Simulation summary

At the hybrid DFT (HSE06) level, W$_2$IrRh (P4/mmm) shows a Debye temperature from elastic wave velocities of 443.7 K.

At the DFT-PBEsol level, AgLaPtAu (R3m) shows a Debye temperature from elastic wave velocities of 181.0 K.

Experiment gives Zn2SiO4 (willemite, R-3) a Debye temperature of 815 K (298 K, calorimetric, effective value from heat capacity at room temperature). At the DFT-PBEsol level, Zn$_2$SiO$_4$ (zinc orthosilicate) (I$\bar{4}$2m) shows a Debye temperature from elastic wave velocities of 415.6 K.

At the DFT (LDA) level, Zr2CN4 (P-3m1) shows a Debye temperature from elastic wave velocities of 368.5 K.

At the DFT-PBEsol level, TiNiGe (P$\bar{6}$2m) shows a Debye temperature from elastic wave velocities of 479.3 K.

At the DFT (r2SCAN) level, CaSn$_3$Se$_4$ (Pm$\bar{3}$m) shows a Debye temperature from elastic wave velocities of 256.0 K.

According to DFT-PBEsol, thortveitite-type scandium digermanate has a Debye temperature from elastic wave velocities of 522.4 K.

At the DFT-PBEsol level, MgScPt (Cmcm) shows a Debye temperature from elastic wave velocities of 291.3 K.

At the DFT-PBEsol level, Sr2MgS3 (P-3m1) shows a Debye temperature from elastic wave velocities of 358.5 K.

According to DFT-PBEsol, TaWRu$_4$Ir$_2$ (C2/m) has a Debye temperature from elastic wave velocities of 452.9 K.

According to DFT (r2SCAN), Hf$_2$Nb$_2$C$_3$N (Pmmm) has a Debye temperature from elastic wave velocities of 626.5 K.

According to DFT-PBEsol, Hf$_2$Mo$_2$CN$_2$ (Imm2) has a Debye temperature from elastic wave velocities of 496.4 K.

At the DFT-PBEsol level, Pd2AgZn (P4/mmm) shows a Debye temperature from elastic wave velocities of 294.6 K.

At the DFT-PBEsol level, ZnHg2O3 (Cc) shows a Debye temperature from elastic wave velocities of 194.8 K.

According to PET-OMat-S (machine-learned potential), Ga4AlSb5 (Imm2) has a Debye temperature from elastic wave velocities of 257.2 K.

According to DFT-PBEsol, SrC$_2$N$_2$Se$_2$ (C2/c) has a Debye temperature from elastic wave velocities of 238.0 K.

According to PET-OMat-S (machine-learned potential), CrCu$_2$ScN (P4/mmm) has a Debye temperature from elastic wave velocities of 411.5 K.

At the PET-MAD-S 1.6 (machine-learned potential) level, AuSn$_2$Bi$_3$ (Cc) shows a Debye temperature from elastic wave velocities of 115.0 K.

According to hybrid DFT (HSE06), Ni4In7Sn (P-43m) has a Debye temperature from elastic wave velocities of 262.4 K.

According to DFT-PBEsol, CsKNa2Te2 (P4mm) has a Debye temperature from elastic wave velocities of 149.5 K.

According to DFT-PBEsol, Ba$_2$GeSe$_4$ (Ama2) has a Debye temperature from elastic wave velocities of 167.1 K.

According to DFT (LDA), Ca$_6$SiGeO$_2$ (Fm$\bar{3}$m) has a Debye temperature from elastic wave velocities of 520.0 K.

According to HISS, FrRbAg$_2$Te$_2$ (P$\bar{3}$m1) has a Debye temperature from elastic wave velocities of 156.5 K.

According to DFT-PBEsol, Ca$_2$TaNO$_3$ (Cmcm) has a Debye temperature from elastic wave velocities of 506.4 K.

According to PET-OMat-S (machine-learned potential), Hf$_5$FeS$_6$ (P$\bar{3}$1m) (remark: not the ground state) has a Debye temperature from elastic wave velocities of 388.8 K.

At the PET-OMat-S (machine-learned potential) level, MnCN$_2$ (manganese(II) carbodiimide) (P$\bar{6}$m2) shows a Debye temperature from elastic wave velocities of 536.2 K.

According to hybrid DFT (HSE06), Pt2CdGa (P4/mmm) has a Debye temperature from elastic wave velocities of 235.5 K.

According to DFT (r2SCAN), Zr3Au (P4/mmm) has a Debye temperature from elastic wave velocities of 268.3 K.

At the DFT-PBEsol level, ZrNb2W (P4/mmm) shows a Debye temperature from elastic wave velocities of 210.2 K.

According to PET-OMAD-S (machine-learned potential), InGa$_2$P$_3$ (Imm2) has a Debye temperature from elastic wave velocities of 345.1 K.

At the DFT-PBEsol level, Ru$_2$CuNi (P4mm) shows a Debye temperature from elastic wave velocities of 492.1 K.

According to DFT-PBEsol, In$_2$B$_2$N$_2$SbAs (Cm) has a Debye temperature from elastic wave velocities of 386.2 K.